{"formula": "Zr(NEtMe)4 adsorbed on Si(100)-(2×1), with one Cl on each dimer atom", "case": "adsorbed without dissociation, 0.42/nm²", "xc": "r2SCAN+rVV10", "remark": "the gap nearly closes, so it's sensitive to the cell and method", "deformation energy of the substrate [eV]": 0.00, "ΔE_def of the adsorbate [eV]": 0.05, "interaction energy of the strained adsorbate and surface in the distortion/interaction analysis [eV]": -0.73, "nonlocal dispersion component of E_ads [eV]": -0.55}
{"formula": "water attack that cleaves the Nb–N bond of the oxidized niobium nitride surface model NbO(OH)2-NHNbO(OH)2 in an aqueous medium", "case": "neat H₂O, hydrolytic route, 3 added explicit H₂O", "xc": "ωB97M-V/C-PCM//B3LYP-D4", "remark": "this method missed its lab check; includes the metal's uptake of water; the metal may hold too few waters; forms with a further bridge, which can be much lower, were left out", "G(reactant complex) − G(separated reactants) at 25 °C [kJ/mol]": -64.4, "Gibbs free energy of activation for Nb–N bond cleavage at 25 °C relative to the separated reactants [kJ/mol]": -36.6, "ΔG of the product complex vs. separated reactants (25 °C) [kJ/mol]": -113.2}
{"formula": "substitutional Rh on the Ta site in amorphous Ta36Si14N50", "case": "mean across local environments, one per site", "xc": "PBEsol on r2SCAN geometries", "remark": "not checked against measurements; a learned potential made the glass; only 1 site gave a value; sites were chosen for an easy hop of the host's atom", "E_m into a neighbouring V_Ta [eV]": 1.29}
{"formula": "fcc-Ir(111)/rs-TaN(111)/fcc-Ir(111) with an Ta-terminated, 7-atomic-layer TaN film", "case": "stack listed bottom to top, 4:3:4 surface unit cells, maximum strain 0.7%, twist between close-packed rows of successive crystals 30° then 30°, leads twinned", "xc": "r2SCAN meta-GGA", "remark": "an idealized interface", "net sheet charge density of the lower Ir (Bader partitioning) [e/nm²]": -7.6, "areal Bader charge density of the TaN [e/nm²]": 15.2, "net Bader charge per unit area of the upper Ir [e/nm²]": -7.6}